Simulation summary

Compound, Symmetry, Case, Functional, Change in total cell magnetization due to one vacancy [μ_B]
monoclinic UFeGe, P21/m, neutral Fe vacancy, r²SCAN, 1.95
zircon-type ScAsO4, I41/amd, neutral vacant O site (Va_{O}), r²SCAN, 0.00
lithium copper oxide (Li2CuO2), Immm, neutral vacant O site (Va_{O}), r²SCAN, 2
AlCuSeS, Cc, neutral vacant Cu site (Va_{Cu}), r²SCAN, 0.00
intermetallic Eu2AuPb, P4/mmm, neutral vacant Au site (Va_{Au}), r²SCAN, 0.21
magnesium zinc telluride (MgZn3Te4), P-4m2, neutral vacant Te site (Va_{Te}), r2SCAN+rVV10, 0.00
copper niobium oxide (CuNbO3), C2, neutral vacant O site (Va_{O}), r²SCAN, 0.00
intermetallic Sr3AgSn2, Pnma, neutral vacant Sr site (Va_{Sr}), r²SCAN, 0.00